Computed values

With DD-RSH-CAM with spin-orbit coupling, we obtain for wolframite-type InO<sub>4</sub>V (P2/c, No. 13) a calculated energy by which the lowest direct gap exceeds the band gap with the DD-RSH-CAM functional of 0.00 eV.
With DD-RSH-CAM, we obtain for Li<sub>8</sub>P<sub>4</sub>Ti (P4<sub>2</sub>mc, No. 105) a calculated energy by which the lowest direct gap exceeds the band gap with the DD-RSH-CAM functional of 0.00 eV.
Calculations on As<sub>4</sub>Ga<sub>2</sub>MgSi (I-42m, No. 121) with DD-RSH-CAM with spin-orbit coupling yield a calculated energy by which the lowest direct gap exceeds the band gap with the DD-RSH-CAM functional of 0.00 eV.
Calculations on spinel MgS<sub>4</sub>Y<sub>2</sub> (Fd-3m, No. 227) with DD-RSH-CAM with spin-orbit coupling yield a calculated energy by which the lowest direct gap exceeds the band gap with the DD-RSH-CAM functional of 0.00 eV.
Calculations on AlBO<sub>3</sub> (C2/c, No. 15) with DD-RSH-CAM yield a calculated energy by which the lowest direct gap exceeds the band gap with the DD-RSH-CAM functional of 0.23 eV.
With DD-RSH-CAM with spin-orbit coupling, we obtain for GaP a calculated energy by which the lowest direct gap exceeds the band gap with the DD-RSH-CAM functional of 0.58 eV.
Calculations on BaO<sub>6</sub>SrTaY (Pc, No. 7) with DD-RSH-CAM with spin-orbit coupling yield a calculated energy by which the lowest direct gap exceeds the band gap with the DD-RSH-CAM functional of 0.02 eV.
Calculations on AlO<sub>4</sub>P (P-6m2, No. 187) with DD-RSH-CAM yield a calculated energy by which the lowest direct gap exceeds the band gap with the DD-RSH-CAM functional of 1.02 eV.